{"formula": "Si3C", "sg": "P-3m1", "case": "under uniaxial strain of +1% in the [11-20] direction", "xc": "HSE06", "lowest Γ-point phonon frequency excluding acoustic modes (imaginary reported as negative) [1/cm]": 87.23}